First-principles data

Q: What does r2SCAN give for Cu₆GaO₈Br in Fm3̄m, #225?
A: The electron effective mass is 1.60 m_e.